{"formula": "Ta3MoO6", "sg": "R3", "xc": "LDA", "electronic density of states near the Fermi level (within about 0.2 eV) [states/eV per atom]": 0.565}
{"formula": "CNTi₂", "sg": "R3̄m", "xc": "r2SCAN", "electronic density of states near the Fermi level (within about 0.2 eV) [states/eV per atom]": 0.322, "avg. Fermi velocity vF [10⁵ m/s]": 6.172}
{"formula": "SeSnTe", "sg": "P3m1", "xc": "LDA", "electronic density of states near the Fermi level (within about 0.2 eV) [states/eV per atom]": 0.499, "avg. Fermi velocity vF [10⁵ m/s]": 7.983}
{"formula": "Se₂Ta", "case": "nanosheet, in the TaS₂ lattice", "xc": "WC", "electronic density of states near the Fermi level (within about 0.2 eV) [states/eV per atom]": 0.892}
{"formula": "Co₂Fe₂NiPt", "sg": "P4mm", "case": "(001) in-plane biaxial strain of +2.4%", "xc": "PBE", "electronic density of states near the Fermi level (within about 0.2 eV) [states/eV per atom]": 0.723, "spin polarization ratio near the Fermi energy [%]": -57.06, "largest local magnetic moment (spin contribution) [μB]": 2.803, "ΔE vs. the undeformed cell [meV/atom]": 6.956, "average in-plane normal stress (+ tensile, − compressive) [GPa]": 3.761}
{"formula": "LaNiSi", "sg": "I4₁md", "case": "(001)-plane biaxial strain: -3%, cell clamped out of plane", "xc": "LDA", "electronic density of states near the Fermi level (within about 0.2 eV) [states/eV per atom]": 0.717, "ΔE vs. the undeformed cell [meV/atom]": 27.32, "average in-plane normal stress (+ tensile, − compressive) [GPa]": -8.125}
{"formula": "Ag₂Li", "sg": "P3̄m1", "xc": "PBE", "electronic density of states near the Fermi level (within about 0.2 eV) [states/eV per atom]": 0.295, "avg. Fermi velocity vF [10⁵ m/s]": 10.95}
{"formula": "PtAl4", "sg": "Ccce", "xc": "PBEsol", "electronic density of states near the Fermi level (within about 0.2 eV) [states/eV per atom]": 0.363}
{"formula": "AlGaO₃", "sg": "Pm3̄m", "xc": "PBE", "electronic density of states near the Fermi level (within about 0.2 eV) [states/eV per atom]": 0.456}
{"formula": "Co₃Ni", "sg": "P2/m", "case": "+1.5% [001] uniaxial strain", "xc": "r2SCAN", "electronic density of states near the Fermi level (within about 0.2 eV) [states/eV per atom]": 0.777, "spin polarization ratio near the Fermi energy [%]": -66.24, "largest local magnetic moment (spin contribution) [μB]": 1.849}
{"formula": "Se₂SiSn₂Te₄", "case": "nanosheet", "xc": "rSCAN", "electronic density of states near the Fermi level (within about 0.2 eV) [states/eV per atom]": 0.215}
{"formula": "PbSi₃Sn₆", "sg": "Cm", "xc": "PBE", "electronic density of states near the Fermi level (within about 0.2 eV) [states/eV per atom]": 0.034}
{"formula": "ordered Sn₀.₅Ge₀.₁₂₅Si₀.₃₇₅", "sg": "R3m", "case": "(0001) in-plane biaxial strain of -1%", "xc": "r2SCAN", "electronic density of states near the Fermi level (within about 0.2 eV) [states/eV per atom]": 0.191}
{"formula": "PdPt₃Si₄", "sg": "Pm", "xc": "LDA", "electronic density of states near the Fermi level (within about 0.2 eV) [states/eV per atom]": 0.230, "VRH shear modulus G [GPa]": 77.54, "aggregate Young's modulus Y (VRH) [GPa]": 205.7, "Poisson's ratio from the Hill-averaged bulk and shear moduli": 0.326, "longitudinal wave speed cL in a polycrystal [km s⁻¹]": 5.140, "shear sound speed (polycrystalline) [km s⁻¹]": 2.609}
{"formula": "KLaNbO₆Ru", "sg": "F4̄3m", "case": "under uniaxial strain of +3% in the [111] direction, other dimensions fixed", "xc": "PBEsol", "remark": "doubtful", "electronic density of states near the Fermi level (within about 0.2 eV) [states/eV per atom]": 0.343, "spin polarization ratio near the Fermi energy [%]": -61.25, "largest local magnetic moment (spin contribution) [μB]": 0.713}
{"formula": "Al₂Ga", "sg": "I4/mmm", "case": "+1.6% [100] uniaxial strain", "xc": "SCAN", "remark": "doubtful: the k-mesh, or the interpolation on it, may be too coarse", "electronic density of states near the Fermi level (within about 0.2 eV) [states/eV per atom]": 0.341, "avg. Fermi velocity vF [10⁵ m/s]": 13.65}
{"formula": "MgTiH3", "sg": "Cmcm", "xc": "r2SCAN", "electronic density of states near the Fermi level (within about 0.2 eV) [states/eV per atom]": 0.308}
{"formula": "Au₅Li₃", "sg": "P3m1", "xc": "rSCAN", "electronic density of states near the Fermi level (within about 0.2 eV) [states/eV per atom]": 0.308}
{"formula": "CoGe₄Ni₂Ti", "sg": "Pm", "xc": "r2SCAN", "electronic density of states near the Fermi level (within about 0.2 eV) [states/eV per atom]": 0.477}
{"formula": "CrMo₂N₄V", "sg": "P6̄m2", "case": "in the TaMo₂CrN₄ lattice", "xc": "PBEsol", "remark": "doubtful", "electronic density of states near the Fermi level (within about 0.2 eV) [states/eV per atom]": 0.518}
{"formula": "RuW₃", "sg": "P2/m", "case": "+3.6% shear, axes [010] and [100]", "xc": "r2SCAN", "electronic density of states near the Fermi level (within about 0.2 eV) [states/eV per atom]": 0.806, "avg. Fermi velocity vF [10⁵ m/s]": 4.721, "ΔE vs. the undeformed cell [meV/atom]": 7.652, "tangential stress [GPa]": 4.461}
{"formula": "CdSr", "sg": "Pm3̄m", "xc": "vdW-DF-cx", "electronic density of states near the Fermi level (within about 0.2 eV) [states/eV per atom]": 0.664, "avg. Fermi velocity vF [10⁵ m/s]": 5.949, "ħω_p (directional average) [eV]": 4.952, "orientationally averaged ρλ figure of merit [10⁻¹⁶ Ω m²]": 15.00}
{"formula": "Co7GeSi", "sg": "P3m1", "xc": "WC", "electronic density of states near the Fermi level (within about 0.2 eV) [states/eV per atom]": 1.172, "spin polarization ratio near the Fermi energy [%]": -60.14, "largest local magnetic moment (spin contribution) [μB]": 1.557}
{"formula": "B₃P₄Sb", "sg": "P4̄m2", "case": "in the B₃AlP₄ lattice", "xc": "GFN1-xTB (tight binding)", "electronic density of states near the Fermi level (within about 0.2 eV) [states/eV per atom]": 0.280}